DFT results

Q: What does B3LYP-D4/C-PCM give for the third saddle point along the reaction coordinate for Si–Ge cleavage by OH⁻ in water (SiGe modeled as a SiHF2-GeH3 cluster) (3 further explicit waters, etchant at 1 mol/L, associative path; at this point: H transfer)?
A: The Si–Ge distance to the leaving group is 4.209 Å and the imaginary frequency (absolute value) is 546 1/cm.

Task: estimate the B3LYP-D4/C-PCM result for the second intermediate in the aqueous cleavage of the Si-Ge bond of SiH(SiH3)2-GeH3 (a cluster model of SiGe) by OH⁻ (3 further explicit waters, etchant at 1 mol/L, associative path; at this point: with the bond broken and a new group on the center).
Answer: Si–Ge distance to the leaving group 3.097 Å, silicon–oxygen distance in the new bond 1.720 Å and angle between the newly formed bond and the leaving-group bond 174 degrees

Q: What does B3LYP-D4/C-PCM give for TS1 for Si–Ge cleavage by H3PO4 in the SiGe cluster model Si(GeH3)(OH)2-GeH3 in aqueous solution (3 further explicit waters, etchant at 1 mol/L, associative path; at this point: Si-O forms)?
A: The Si–Ge distance to the leaving group is 2.391 Å, the imaginary frequency (absolute value) is 95 1/cm, the r(Si–O, forming) is 2.219 Å and the angle between the incoming and leaving groups at the reaction center is 79 degrees.

Task: estimate the B3LYP-D4/C-PCM result for the intermediate in the aqueous cleavage of the Si-Ge bond of Si(OSiH3)(GeH3)2-GeH3 (a cluster model of SiGe under its native oxide) by water (3 further explicit waters, in pure water, direct path with no adduct; at this point: with the bond broken and a new group on the center).
Answer: Si–Ge distance to the leaving group 4.108 Å

Q: What does B3LYP-D4/C-PCM give for the first transition state in the aqueous oxidation of the Si-Ge bond of SiH(GeH3)2-GeH3 (a cluster model of SiGe) by HO2⁻ (3 further explicit waters, etchant at 1 mol/L, multistep oxidation; at this point: Si-O forms)?
A: The Si–Ge distance to the leaving group is 2.388 Å, the imaginary frequency (absolute value) is 83 1/cm, the r(Si–O, forming) is 2.287 Å and the angle between the incoming and leaving groups at the reaction center is 84 degrees.

Q: What does B3LYP-D4/C-PCM give for the fourth transition state in the aqueous cleavage of the Si-Ge bond of SiH2F-GeH3 (a cluster model of SiGe) by F⁻ (3 further explicit waters, etchant at 1 mol/L, associative path; at this point: H transfer)?
A: The Si–Ge distance to the leaving group is 4.248 Å and the imaginary frequency (absolute value) is 1233 1/cm.

Task: estimate the B3LYP-D4/C-PCM result for the second transition state in the aqueous cleavage of the Si-Ge bond of Si(OSiH3)(GeH3)2-GeH3 (a cluster model of SiGe under its native oxide) by HF (3 further explicit waters, etchant at 1 mol/L, associative path; at this point: Si-Ge breaks and H transfer).
Answer: Si–Ge distance to the leaving group 3.412 Å and imaginary frequency (absolute value) 156 1/cm

Task: estimate the B3LYP-D4/C-PCM result for the third intermediate in the aqueous cleavage of the Si-Ge bond of SiH(GeH3)2-GeH3 (a cluster model of SiGe) by HF2⁻ (3 further explicit waters, etchant at 1 mol/L, associative path; at this point: with the bond broken and a new group on the center).
Answer: Si–Ge distance to the leaving group 6.488 Å